Computed values

At the r2SCAN meta-GGA level, CoNi2B in Cmcm shows a volume scaling exponent of the magnetic moment of 1.01 and a bulk modulus of elasticity of 232 GPa. At the r2SCAN meta-GGA level, TaNi14Al in P4/mmm, tetragonal shows a volume scaling exponent of the magnetic moment of 1.04 and a bulk modulus of elasticity of 218 GPa. At the r2SCAN meta-GGA level, AgPdCl2F4 in P-1, triclinic shows a volume scaling exponent of the magnetic moment of 0.05 and a bulk modulus of elasticity of 31.8 GPa. At the r2SCAN meta-GGA level, FeRh5In4 in P4/mmm, tetragonal shows a volume scaling exponent of the magnetic moment of 0.44 and a bulk modulus of elasticity of 177 GPa. At the r2SCAN meta-GGA level, Ba6Sr5Mg in Immm, orthorhombic shows a volume scaling exponent of the magnetic moment of -0.06 and a bulk modulus of elasticity of 10.6 GPa. According to r2SCAN meta-GGA, Sc4ZrCo in C2/m, monoclinic has a volume scaling exponent of the magnetic moment of 2.51 and a bulk modulus of elasticity of 65.6 GPa. According to r2SCAN meta-GGA, MgCoRhSn in F-43m, cubic has a volume scaling exponent of the magnetic moment of 1.39 and a bulk modulus of elasticity of 133 GPa. At the r2SCAN meta-GGA level, Nb2Co6B in Fm-3m shows a volume scaling exponent of the magnetic moment of 6.37 and a bulk modulus of elasticity of 216 GPa.